Simulation summary

According to r2SCAN + Landauer transport, the boundary in a bicrystal of WC-type TaN twinned on (11-25) (remark: this method missed its lab check on pure metals' clean boundaries; sensitive to the cell, as the crystal has few channels) has an area-specific resistance of 185 fΩ m², a mean probability of electron backscattering at the interface of 82.3 % and a Landauer G/A of 0.004455 ×10¹⁵ S/m².

At the r2SCAN + Landauer transport level, the (30-34)[1-210] symmetric tilt grain boundary of hcp Zr (remark: this method missed its lab check) shows an area-specific resistance of 3.01 fΩ m², a mean probability of electron backscattering at the interface of 61.2 % and a Landauer G/A of 0.2030 ×10¹⁵ S/m².